| Compound | Space group | Method | Result |
|---|---|---|---|
| Ru2As3Bi | Pm | hybrid DFT (HSE06) | calculated smallest direct gap 1.017 eV; median of the energy distribution of optical transitions 3.509 eV |
| tetragonal Be2Mg3SSe4 | I-4m2 | DFT (PBEsol) | lowest optical phonon frequency at Γ (imaginary shown as negative) 42.17 cm-1 |
| Zr2CoSb | P21/m | optPBE-vdW | D(E) averaged from about 0.2 eV below to about 0.2 eV above EF 0.816 states/eV per atom |
| tetragonal ordered Mg2Ir2GaSi0.5Ge0.5 | I4mm | DFT (r2SCAN) | mass density 8.942 g/cm³; ⟨dNN⟩ 2.549 angstrom; unit cell dimension a 5.821 angstrom; c-axis length 12.12 angstrom; mean first-shell distance ⟨R⟩ for the Mg site 2.869 angstrom |